Simulation summary

Crystal  Case  Theory  Effective coordination of Tb atoms  Average bond length of Tb [Å]  Effective coordination of Zr atoms  Average bond length of Zr [Å]  Effective coordination of O atoms  Average bond length of O [Å]
Tb-substituted Pbca ZrO2 (antipolar orthorhombic), Tb/(all cations) = 6.25%, compensating O vacancy site fraction = 1.56%  cell and ions relaxed to zero stress, single Zr30Tb2O63 SQS cell  r2SCAN+rVV10  6.4  2.281  6.7  2.147  3.4  2.151